First-principles data

An H atom (neighbours Ga at 1.64 Å (which has 3 O), Ga at 1.84 Å (3 O); nearest O at 2.65 and 2.74 Å) at an O vacancy holding one H (charge 0; as H on metal; the missing O was bonded to 2 Ga and 1 Zn; nearest metals Ga at 1.8 Å, Ga at 1.8 Å, In at 3.0 Å, Zn at 3.1 Å and Zn at 4.0 Å) in low-density a-InGaZnO$_{4}$ model with ρ = 5.24 g·cm⁻³ was studied in HSE06 on r2SCAN geometries (remark: a learned potential made the glass; this form is never the stable one in HSE06), where its N$_{s}$↑ − N$_{s}$↓ in the atom's PAW sphere equals 0.006 electrons.
A C atom (bonded to H and 2 C, and to Ta of the surface; one of 2 alike) of intact adsorbed thiophene on bare, distorted (100) surface of cubic TaN (θ = 0.65 nm⁻²) was studied in RPBE ΔSCF on r2SCAN+rVV10 geometries (remark: not checked against measurements; the thin slab distorts; the surface is metastable, as it has a lower form; the slab is probably too thin, so it may be 0.4 eV off), where its core-level C 1s binding-energy shift (relative to C bonded to H and 2 C in gaseous thiophene, after adding the adsorbate-free surface's work function) equals -2.44 eV.